Zn3InGaO6 (space group R3m), at 600 K by r2SCAN → lattice thermal conductivity 10 W/m-K, κ_lat without phonon-isotope scattering 10 W/m-K, lattice thermal conductivity κL for 100 nm grains 6.3 W/m-K, lattice thermal diffusivity αL 3.1 mm²/s, ρc_v 3.30 MJ/(m³ K), specific-heat-weighted anharmonic phonon linewidth in percent of frequency 2.9
orthorhombic MnFe(PO4)2 (space group Pmn21), at T = 300 K by r2SCAN+U → lattice thermal conductivity 4.5 W/m-K, κ_lat without phonon-isotope scattering 4.5 W/m-K, lattice thermal conductivity κL for 100 nm grains 3.3 W/m-K, lattice thermal diffusivity αL 1.9 mm²/s, ρc_v 2.34 MJ/(m³ K), specific-heat-weighted anharmonic phonon linewidth in percent of frequency 2.2